DFT results

According to HSE, a two-dimensional (2D) nanosheet of Pd2 S1 Se2 Te1 (remark: doubtful: it includes the strain energy of another functional's geometry) has an enthalpy of mixing from the two-dimensional end members Pd<sub>2</sub>TeSe<sub>3</sub> and Pd<sub>2</sub>TeS<sub>3</sub> of the same structure type of 10.15 meV atom⁻¹.